Compound & Space group & Functional & Result \\
\hline
TiMnCoSi & F-43m & HSE06 & theoretical smallest direct gap 1.76 eV; theoretical band gap including spin-orbit coupling 1.52 eV \\
CaYSn6 & P4/mmm & r²SCAN & ρλ along the worst axis 13.7 ×10⁻¹⁶ Ω m² \\
Hf6Co5 & Immm & r²SCAN & E$_f$ -0.3 eV atom⁻¹ \\
Y6MnGa2 & P-62m & r²SCAN & normalized volume derivative of the magnetic moment, (V/M)(dM/dV) 0.34; bulk modulus −V(∂P/∂V) 53.9 GPa \\
C$_{17}$H$_{14}$ClNO$_2$ & P$\bar{1}$ & r2SCAN+rVV10 & occupation n_2p per C atom 2.8; normalized first moment of the occupied C 2p projected density of states about the VBM -4.98 eV; occupation n_1s per H atom 0.7; normalized first moment of the occupied H 1s projected density of states about the VBM -5.73 eV; occupation n_2p per O atom 4.2; normalized first moment of the occupied O 2p projected density of states about the VBM -5.20 eV \\
VFeCoPt & Pmmm & r²SCAN & first-neighbor distance r(Fe–Pt) 2.62 angstrom; first-neighbor distance r(V–Co) 2.62 angstrom \\
YNiRh$_2$Ga$_4$ & R$\bar{3}$m & r²SCAN & V/N 16 Å³ per atom \\
Pd$_2$TeSe$_6$ & P$\bar{3}$1m & HSE06 & theoretical E$_{gap}$ 0.0 eV \\
K3FeIn2O6 & C2/m & HSE06 & max abs(m) in Fe atomic spheres 4.11 μB \\
BaSbO2Cl & Cmcm & HSE06 & theoretical smallest direct gap 3.99 eV; theoretical band gap including spin-orbit coupling 3.96 eV; theoretical spin-orbit-corrected direct band-gap energy 3.97 eV \\
ZrVO$_4$F & C2/m & HSE06 & theoretical E$_{gap}$ 4.2 eV \\
LaScAl$_4$ & R$\bar{3}$m & r²SCAN & imaginary dielectric function ε$_2$ (interband only) at 0.5 eV 65; imaginary dielectric function ε$_2$ (interband only) at 0.75 eV 50; imaginary dielectric function ε$_2$ (interband only) at 1 eV 45; imaginary dielectric function ε$_2$ (interband only) at 1.25 eV 37; imaginary dielectric function ε$_2$ (interband only) at 1.5 eV 37; imaginary dielectric function ε$_2$ (interband only) at 2 eV 29 \\